Simulation summary

We ran r²SCAN+rVV10 on HfInS4Cl (Pmmn) and found that its volume is 22.9 Å³/atom.
When TaRb2SbO6 (Fm-3m) is calculated with r²SCAN, the volume is 13.0 Å³/atom.